First-principles data

| Compound | Space group | Theory | Remark | Result |
|---|---|---|---|---|
| CuAlSeS | I212121 | r2SCAN | signs depend on the cell's orientation | piezo coefficient d14 -1.8 pC/N; piezo coefficient d25 -1.9 pC/N; piezo coefficient d36 -1.7 pC/N |
| GeMoO$_{4}$ | I4$_{1}$md, No. 109 | r²SCAN+U and HSE06 | signs depend on the cell's orientation | piezo coefficient d15 2.5 pC/N; piezo coefficient d31 0.3 pC/N; piezo coefficient d33 -0.6 pC/N |
| Ag$_{3}$NbSe$_{4}$ | P-43m, No. 215 | r²SCAN+rVV10 and r²SCAN | signs depend on the cell's orientation | piezo coefficient d14 -10.7 pC/N |
| orthorhombic BaP₂SrZn | Cmc2₁ | r²SCAN+rVV10 and r²SCAN | signs depend on the cell's orientation | piezo coefficient d15 3.7 pC/N; piezo coefficient d24 18.0 pC/N; piezo coefficient d31 4.7 pC/N; piezo coefficient d32 28.7 pC/N; piezo coefficient d33 -45.9 pC/N |
| KH$_{2}$PO$_{3}$S | Cm, No. 8 | r2SCAN | signs depend on the cell's orientation | piezo coefficient d31 -1.5 pC/N; piezo coefficient d32 2.6 pC/N; piezo coefficient d33 4.3 pC/N; piezo coefficient d35 -1.1 pC/N |
| Ba3B2N4 | P212121 | r2SCAN | signs depend on the cell's orientation | piezo coefficient d14 -6.0 pC/N; piezo coefficient d25 -6.5 pC/N; piezo coefficient d36 -9.4 pC/N |
| Cr$_{4}$OF$_{11}$ | P2, No. 3 | r²SCAN+U and HSE06 | signs depend on the cell's orientation | piezo coefficient d14 0.4 pC/N; piezo coefficient d16 -0.9 pC/N; piezo coefficient d21 0.0 pC/N; piezo coefficient d22 -0.5 pC/N; piezo coefficient d23 -0.2 pC/N; piezo coefficient d25 0.0 pC/N |
| MgHgTe2 | P-4m2 | r²SCAN+rVV10 and r²SCAN | signs depend on the cell's orientation | piezo coefficient d15 -5.0 pC/N; piezo coefficient d31 -4.2 pC/N |
| Gd2Ge2O7 | P1 | r²SCAN and HSE06 | signs depend on the cell's orientation | piezo coefficient d31 -1.5 pC/N; piezo coefficient d32 2.6 pC/N; piezo coefficient d33 -1.1 pC/N; piezo coefficient d34 4.6 pC/N; piezo coefficient d35 -0.8 pC/N; piezo coefficient d36 3.0 pC/N |
| BaAg2HfS4 | I222 | r²SCAN+rVV10 and r²SCAN | signs depend on the cell's orientation | piezo coefficient d14 9.9 pC/N; piezo coefficient d25 27.3 pC/N; piezo coefficient d36 6.6 pC/N |
| MgZnO2 | P3m1 | r2SCAN | signs depend on the cell's orientation | piezo coefficient d15 9.4 pC/N; piezo coefficient d22 -0.2 pC/N; piezo coefficient d31 7.1 pC/N; piezo coefficient d33 -16.4 pC/N |
| Mg$_{2}$ScTaO$_{6}$ | R3, No. 146 | r2SCAN | signs depend on the cell's orientation | piezo coefficient d11 -0.4 pC/N; piezo coefficient d14 2.2 pC/N; piezo coefficient d15 9.1 pC/N; piezo coefficient d22 2.6 pC/N; piezo coefficient d31 -1.1 pC/N; piezo coefficient d33 1.9 pC/N |
| Sm$_{3}$Au$_{3}$Sb$_{4}$ | I-43d, No. 220 | r²SCAN+rVV10 and r²SCAN | signs depend on the cell's orientation | piezo coefficient d14 -14.5 pC/N |
| Y$_{2}$MnSnO$_{6}$ | R3, No. 146 | r²SCAN+U and HSE06 | signs depend on the cell's orientation | piezo coefficient d11 -0.4 pC/N; piezo coefficient d14 2.2 pC/N; piezo coefficient d15 4.7 pC/N; piezo coefficient d22 0.4 pC/N; piezo coefficient d31 -0.5 pC/N; piezo coefficient d33 10.4 pC/N |
| HgCdTe$_{2}$ | Cm, No. 8 | r²SCAN+rVV10 and r²SCAN | signs depend on the cell's orientation | piezo coefficient d31 0.9 pC/N; piezo coefficient d32 -2.5 pC/N; piezo coefficient d33 1.6 pC/N; piezo coefficient d35 -2.2 pC/N |
| Cs$_{3}$BiSe$_{3}$ | P2$_{1}$3, No. 198 | r²SCAN+rVV10 and r²SCAN | signs depend on the cell's orientation | piezo coefficient d14 1.7 pC/N |
| TiIrZnAl | F-43m, No. 216 | r2SCAN | signs depend on the cell's orientation | piezo coefficient d14 4.7 pC/N |
| SrWON2 | P1 | r2SCAN | signs depend on the cell's orientation | piezo coefficient d31 -1.7 pC/N; piezo coefficient d32 -3.4 pC/N; piezo coefficient d33 -13.2 pC/N; piezo coefficient d34 9.5 pC/N; piezo coefficient d35 -2.5 pC/N; piezo coefficient d36 -0.8 pC/N |
| SbP5 | Cm | r²SCAN+rVV10 and r²SCAN | signs depend on the cell's orientation | piezo coefficient d31 2.9 pC/N; piezo coefficient d32 -0.1 pC/N; piezo coefficient d33 -12.1 pC/N; piezo coefficient d35 0.5 pC/N |
| KYP4O12 | P21 | r2SCAN | signs depend on the cell's orientation | piezo coefficient d14 -3.7 pC/N; piezo coefficient d16 0.9 pC/N; piezo coefficient d21 -1.6 pC/N; piezo coefficient d22 -5.1 pC/N; piezo coefficient d23 3.3 pC/N; piezo coefficient d25 -5.7 pC/N |
| Cu$_{2}$WTe$_{4}$ | I-42m, No. 121 | r²SCAN+rVV10 and r²SCAN | signs depend on the cell's orientation | piezo coefficient d14 -6.0 pC/N; piezo coefficient d36 1.4 pC/N |
| K$_{5}$Pr$_{4}$Si$_{4}$O$_{16}$F | I-4, No. 82 | r2SCAN | signs depend on the cell's orientation | piezo coefficient d14 0.3 pC/N; piezo coefficient d15 0.9 pC/N; piezo coefficient d31 -2.2 pC/N; piezo coefficient d36 -3.2 pC/N |
| NH4BAsO4F | Cc | r²SCAN+rVV10 and r²SCAN | signs depend on the cell's orientation | piezo coefficient d31 0.5 pC/N; piezo coefficient d32 -0.6 pC/N; piezo coefficient d33 3.5 pC/N; piezo coefficient d35 1.8 pC/N |
| NaSi$_{2}$O$_{4}$(OH)·H$_{2}$O | Fdd2, No. 43 | r2SCAN | signs depend on the cell's orientation | piezo coefficient d15 2.1 pC/N; piezo coefficient d24 -1.9 pC/N; piezo coefficient d31 -1.3 pC/N; piezo coefficient d32 0.9 pC/N; piezo coefficient d33 -2.9 pC/N |
| CaAl$_{2}$SiN$_{4}$ | Pmn2$_{1}$, No. 31 | r2SCAN | signs depend on the cell's orientation | piezo coefficient d15 3.3 pC/N; piezo coefficient d24 9.1 pC/N; piezo coefficient d31 2.8 pC/N; piezo coefficient d32 1.6 pC/N; piezo coefficient d33 -4.3 pC/N |
| γ-lithium iodate | - | r2SCAN | signs depend on the cell's orientation | piezo coefficient d15 77.0 pC/N; piezo coefficient d24 51.6 pC/N; piezo coefficient d31 3.1 pC/N; piezo coefficient d32 1.9 pC/N; piezo coefficient d33 13.1 pC/N |
| Ru2SbAs3 | Pm | r2SCAN | signs depend on the cell's orientation | piezo coefficient d31 0.6 pC/N; piezo coefficient d32 -0.5 pC/N; piezo coefficient d33 -0.6 pC/N; piezo coefficient d35 -0.1 pC/N |
| Sr$_{2}$Ga$_{2}$SiO$_{7}$ | P2$_{1}$, No. 4 | r2SCAN | signs depend on the cell's orientation | piezo coefficient d14 -0.1 pC/N; piezo coefficient d16 -0.6 pC/N; piezo coefficient d21 -0.5 pC/N; piezo coefficient d22 -0.4 pC/N; piezo coefficient d23 0.4 pC/N; piezo coefficient d25 3.0 pC/N |
| Ca$_{4}$SmO(BO$_{3}$)$_{3}$ (calcium samarium oxyborate) | Cm, No. 8 | r2SCAN | signs depend on the cell's orientation | piezo coefficient d11 2.3 pC/N; piezo coefficient d12 3.2 pC/N; piezo coefficient d13 -3.7 pC/N; piezo coefficient d15 6.7 pC/N; piezo coefficient d24 16.7 pC/N; piezo coefficient d26 18.0 pC/N |
| 8H-carborundum | - | r2SCAN | signs depend on the cell's orientation | piezo coefficient d15 0.2 pC/N; piezo coefficient d31 0.0 pC/N; piezo coefficient d33 0.0 pC/N |
| InGa$_{3}$As$_{4}$ | P-43m, No. 215 | r²SCAN+rVV10 and r²SCAN | signs depend on the cell's orientation | piezo coefficient d14 -3.4 pC/N |
| Ca4Ti4GeSi3O20 | P1 | r2SCAN | signs depend on the cell's orientation | piezo coefficient d11 -0.1 pC/N; piezo coefficient d12 4.5 pC/N; piezo coefficient d13 -0.2 pC/N; piezo coefficient d14 1.6 pC/N; piezo coefficient d15 -1.2 pC/N; piezo coefficient d16 -6.6 pC/N |